Calculated properties

Crystal & Space group & Case & experiment & Method & Remark & Result \\
\hline
hexagonal Ba$_3$BPO$_3$ & #194 & (0001) plane strained biaxially by +1% & - & LDA & - & calculated minimum vertical band gap 1.532 eV \\
rhombohedral vanadium ruthenium oxide (VRuO$_3$) & #161 & - & - & PBE & - & largest atomic spin magnetic moment 1.118 μ_B \\
tetragonal praseodymium copper sulfide (Pr$_2$CuS$_4$) & #139 & 1 GPa & - & PBEsol & - & lattice parameter along the a axis 4.332 Å; length of lattice vector c 14.86 Å; mass per unit volume 5.641 g/cc; mean nearest-neighbor separation 2.479 Å; shortest Pr nearest-neighbour distance 2.726 Å; d$_{max}$ from Pr to its first coordination shell 3.142 Å \\
rhombohedral calcium mercury hydride (CaHgH$_3$) & #161 & - & - & r2SCAN & - & formation energy per atom -0.10 eV per atom \\
AlB5As6 & Amm2 & at 1 GPa & - & GFN1-xTB (tight binding) & - & density of electronic states g(E) within roughly 0.4 eV on either side of the Fermi level 0.109 states/eV per atom \\
monoclinic HfGeO$_4$ & #12 & - & - & r2SCAN & doubtful: two programs disagree under PBEsol & lattice parameter along the a axis 11.99 Å \\
orthorhombic Al$_3$PAs$_2$ & #44 & - & - & LDA & - & average volume per atom 21.7 Å3/atom \\
hexagonal GeS & #194 & - & GeS (Pnma): formation enthalpy = -69 kJ/mol (298 K) & rev-vdW-DF2 & - & formation energy per atom -0.26 eV per atom \\